When an unsupported 1.12-nm-thick nanosheet with (10-10) faces, made of molybdenum monophosphide (space group P-6m2) (8 atomic planes, different top and bottom terminations (top: P), ordered array of 9.7 Cl adatoms per nm² on the upper surface) is calculated with PBEsol on rescaled r2SCAN geometries (remark: not checked against measurements; the adsorbed atoms are so close that they probably repel and overlap), the adsorption energy per Cl atom relative to ½ Cl2 (negative = bound, no ZPE) is -1.20 eV.
When Ru interstitial migration in m-hafnium dioxide (path: the lowest for long-range travel within one plane, charge +1) is calculated with DFT-r2SCAN (remark: the supercell may bias an open shell's anisotropy; not checked against measurements), the lowest principal value of the elastic dipole difference, saddle point minus orientation-averaged ground state (positive = expansive) is -2.5 eV, the intermediate principal value of the saddle-point elastic dipole tensor relative to the orientation-averaged ground state (positive = expansive) is 15.2 eV and the largest principal value of the saddle-point elastic dipole tensor relative to the orientationally averaged ground-state dipole tensor (positive for lattice expansion) is 29.1 eV.
We ran ωB97M-V//ωB97X-D3(BJ) on the gas-phase dissociation Mo(NtBu)2H2 → Mo(NtBu)H2 + NtBu (remark: not checked against measurements; the double hybrid and the other functionals disagree) and found that its bond cleavage energy at 0 K is 4.88 eV.
We ran r2SCAN+rVV10 on the etch step (*N)SiF3 + FNO(g) → *N(NO) + SiF4(g) (FNO breaking the last Si-N back bond; once the site has reacted with 2 HF) on amorphous Si3N4 with surface concentrations [F] = 4.3 nm⁻² and [NH] = 4.3 nm⁻² (at the Si atom initially coordinated to three F at 1.57, 1.58 and 1.58 Å and one N at 1.67 Å, breaking the 1.67 Å bond, 1.16 nm² supercell) (remark: one patch of a glass that a learned potential made; one site of one small amorphous model; the surface is metastable, as it has a lower form) and found that its ZPE correction to the activation energy from the adsorbed state is 0.01 eV, its zero-point vibrational energy (ZPVE) contribution to the transition state energy relative to isolated reactants is 0.04 eV and its ΔZPE for reactant adsorption is 0.03 eV.
When a cluster of 5 Ir atoms on Si(111) with each top Si atom bonded to one CH3 (putative global minimum, unreacted with the surface) is calculated with rev-vdW-DF2 (remark: the same calculation in r2SCAN+rVV10 missed its lab check; rests on an intact structure that is metastable against reacting with the surface), the E_f/atom, referenced to the bulk metal is 3.53 eV, the binding energy per atom relative to free atoms (positive = bound) is 4.18 eV and the reaction energy for dissociation into adsorbed fragments of 3 and 2 atoms is 5.02 eV.
We ran LAK on r2SCAN geometries on an O atom (bonded to 2 In, 1 Ga and 1 Zn; 2.96 Å from the defect) at interstitial H (charge -1; as H on metal; nearest metals Zn at 1.7 Å, In at 1.8 Å, Zn at 2.9 Å, Ga at 3.2 Å and In at 3.4 Å) in a-InGaZnO4 model prepared by cooling at 270 K/ps (remark: such values missed their lab check; a learned potential made the glass; usually not the lowest form at this charge; includes a lasting rearrangement of the glass) and found that its ¹⁷O quadrupolar coupling constant C_Q is 1.23 MHz.
We ran optB88-vdW//rev-vdW-DF2 on the reaction dmpd* + O* → CH3C(CH)CHC(CH2)CH3* + OH* on Ru(10-15) (dmpd: 2,4-dimethylpentadienyl) (remark: not checked against measurements) and found that its reaction energy at infinite separation of the adsorbed species is 0.90 eV.
When atomic N adsorbed on Ir(211) is calculated with rev-vdW-DF2, the q_ads (Bader) is -0.68 e, the work function shift on adsorption at 1 adsorbate per 1.09 nm² is 0.16 eV and the top harmonic vibrational frequency of the adsorbed species is 611 cm^-1.
When the gas-phase dissociation Mo(MeCp)(CO)2 → Mo(CO)2 + MeCp is calculated with PBE0-D3(BJ)//ωB97X-D3(BJ) (remark: not checked against measurements; a ground state's spin is unsure), the bond cleavage energy at 0 K is 4.28 eV.
We ran DFT-r2SCAN on an atom of sulfur replacing aluminum at the coincidence interface joining the (110) face of RuAl to the (0001) face of titanium (substituting on the most compressed Al site, one solute atom per 1.26 nm², matched at 10:18 surface cells, rotated by 5.3°, Ti strained by -2.2% and -4.2%) (remark: not checked against measurements; an idealized interface, with no sites tried inside the Ti) and found that its energy change on moving the solute from a substitutional site in bulk RuAl to the segregation site is 0.20 eV.
We ran binary-encounter-Bethe (BEB) theory on Hartree-Fock orbitals with an ωB97M-V threshold on gaseous Hf(OtBu)3 (name: tris(tert-butoxo)hafnium) (remark: not checked against measurements; Hartree-Fock's electronic state may differ from DFT's) and found that its total ionisation cross section σ_ion for 50 eV electrons is 36.6 Å², its total ionisation cross section σ_ion for 70 eV electrons is 39.5 Å², its total ionisation cross section σ_ion for 100 eV electrons is 38.9 Å², its total ionisation cross section σ_ion for 200 eV electrons is 31.4 Å², its total ionisation cross section σ_ion for 500 eV electrons is 18.7 Å² and its total ionisation cross section σ_ion for 1000 eV electrons is 11.4 Å².
We ran B2GP-PLYP-D3(BJ)//ωB97X-D3(BJ) on the gas-phase dissociation SiCl2(NEtMe) → SiCl(NEtMe) + Cl (remark: not checked against measurements) and found that its bond cleavage energy at 0 K is 2.68 eV.
When interstitial C in C (space group Fd-3m) (in its lowest form at each charge) is calculated with DFT-HSE06 (remark: the spin is unsure), the relaxation volume in charge state 0 is 10.5 Å³, the min. slope of formation energy vs. (001) biaxial tensile strain across orientational variants of the defect, charge 0 is -720 meV/%, the upper bound over defect orientations of the formation energy change per unit tensile biaxial strain in the (001) plane, defect charge 0 is -185 meV/%, the dE_f/dε for uniaxial stress ∥ [110] (ε > 0 in tension, q = 0, min. over orientations) is -357 meV/% and the dE_f/dε for uniaxial stress ∥ [110] (ε > 0 in tension, q = 0, max. over orientations) is -92 meV/%.
We ran r2SCAN on r2SCAN+rVV10 geometries on a C atom (bonded to 2 H and 2 C; the lower in binding energy of 2 such; one of 2 alike) of gaseous hexane (isolated molecule) and found that its Bader charge on C in the ground state is 0.07 e and its Q_Bader of C (final state, incl. core-hole charge) is -1.10 e.
When Cl atom adsorbed on Mo(321) at a B precoverage of 23.4 nm⁻² (cell cross-section 1.11 nm^2) is calculated with rev-vdW-DF2 (remark: this method missed its lab check on clean surfaces; the surface itself rearranges; the layer rearranges into a lower form than its reference), the surface binding energy of the adsorbate, Eb (negative if bound) is -3.06 eV and the change in adsorbate binding energy from the clean surface (positive = weakened, negative = strengthened) is 1.64 eV.
When the reaction Nb(CH2)* → Nb* + CH2* on Si-terminated NbSi2(10-12) is calculated with RPBE//rev-vdW-DF2 (remark: this method puts whole depositions too far uphill; the surface itself rearranges), the reaction energy at infinite separation of the adsorbed species is 0.08 eV.